Calculated properties

Task: estimate the r²SCAN+rVV10 result for BaSr5S6 (C2/m) (at 600 K).
Answer: 100 × F_cubic/F_harmonic at classical thermal displacements 25 and 100 × τ_4ph⁻¹/τ_total⁻¹ for heat-carrying modes 11

Task: estimate the r2SCAN result for BaCu2SnSe4 (Ama2).
Answer: NLO coefficient d_powder 34.7 pm/V, largest nonlinear optical coefficient d with fundamental and second harmonic polarised in the same direction 57.0 pm/V and Miller's ratio 0.078 pm/V

Q: What does r2SCAN give for ZrTe4 (P4/mcc)?
A: The (1/ρ)(dρ/dT) at 300 K is 0.35 % per K, the ρ(77 K) is 18 μΩ·cm, the ρ_wire (8 nm, 300 K, best of three axes) is 190 μΩ·cm, the current-weighted MFP at 300 K is 9.6 nm, the Drude scattering time τ at 300 K is 19 fs and the Wiedemann–Franz estimate of κe at T = 300 K is 8.1 W m-1 K-1.

Q: What does r2SCAN give for TiCr2AlC2 (P63/mmc)?
A: The one-dimensional rms displacement of Ti atoms at 298 K is 0.050 Å, the one-dimensional rms displacement of Cr atoms at 298 K is 0.055 Å, the one-dimensional rms displacement of Al atoms at 298 K is 0.075 Å and the one-dimensional rms displacement of C atoms at 298 K is 0.059 Å.

Task: estimate the HSE06 with spin–orbit coupling result for hole carriers in SrB2S4 (P2_1/c).
Answer: thermoelectric power (TEP) at 600 K with doping of 1e+18 per cubic centimetre 705 μV/K, thermoelectric power (TEP) at 600 K with doping of 1e+19 per cubic centimetre 506 μV/K, thermoelectric power (TEP) at 600 K with doping of 1e+20 per cubic centimetre 308 μV/K and thermoelectric power (TEP) at 600 K with doping of 1e+21 per cubic centimetre 106 μV/K

Task: estimate the r2SCAN result for Gd2Cu(SO4)2(TeO3)2 (P-1) (remark: without LO-TO splitting).
Answer: top zone-centre optical mode 1187 cm^-1

Task: estimate the r2SCAN result for ZnInGaO4 (R3m) (remark: signs depend on the cell's orientation).
Answer: nonlinear optical coefficient d31 -2.08 pm/V, nonlinear optical coefficient d33 0.63 pm/V and nonlinear optical coefficient d22 -0.45 pm/V

Task: estimate the r2SCAN result for Ta2FePtSn2 (I-42d) (at 300 K).
Answer: phonon thermal conductivity 10 W m-1 K-1, lattice thermal conductivity without isotope scattering 10 W m-1 K-1, lattice thermal conductivity at a crystallite size of 100 nm 5.6 W m-1 K-1, lattice contribution to the thermal diffusivity 5.0 mm²/s, constant-volume heat capacity 2.08 MJ/(m³ K) and heat-capacity-weighted anharmonic phonon linewidth as a percentage of frequency 0.53

Q: What does r2SCAN give for Nb2VC2 (C2/m)?
A: The median phonon energy weighted by contribution to the resistivity at 77 K is 22 meV.

Q: What does r2SCAN give for Rb2PbCr2O8 (R-3m)?
A: The dNN(Cr–O) is 1.61 Å, the dNN(Pb–O) is 2.61 Å and the dNN(Rb–O) is 2.72 Å.

Q: What does r2SCAN give for ZnBeSe2 (Pmc21) (remark: signs depend on the cell's orientation)?
A: The nonlinear optical coefficient d33 is 13.9 pm/V, the nonlinear optical coefficient d32 is -5.74 pm/V and the nonlinear optical coefficient d31 is -4.17 pm/V.

Q: What does r²SCAN+U give for MnSn2O6 (P4_2/mnm)?
A: The one-dimensional rms displacement of Mn atoms at 298 K is 0.051 Å, the one-dimensional rms displacement of Sn atoms at 298 K is 0.053 Å and the one-dimensional rms displacement of O atoms at 298 K is 0.072 Å.